First-principles data

amorphous SiO₂ surface with an OH density of 4.1 nm⁻², reaction O-H* + MoF6 → O-MoF5* + HF at a full inhibitor layer of (dimethylamino)trimethylsilane (bound by SiMe3(NMe2) + H* → SiC3H9* + C2H7N; 2.8 per nm²), slab cell with a surface area of 1.45 nm² by r2SCAN+rVV10 (remark: not checked against measurements; one patch of a glass that a learned potential made; the slab has a lower form) → ΔE_TS (vs. separated reactants) 1.42 eV, E_a from the adsorbed state 1.78 eV, energy of the adsorbed products relative to the separated reactants 0.43 eV, energy of the separated products relative to the separated reactants 0.80 eV
InGaZnO₄ [No. 10], oxygen–zinc divacancy, Ga and Zn ordered in rows, charge 0, on the O site with 2 Ga at 1.88 to 2.15 Å and 2 Zn at 1.97 Å, atom: O with 2 Ga at 1.83 Å and 1 Zn at 2.14 Å, 2.1 Å from the defect by r2SCAN → QTAIM atomic charge of O in the ground state -1.27 e, change in O Bader charge relative to the perfect crystal 0.03 e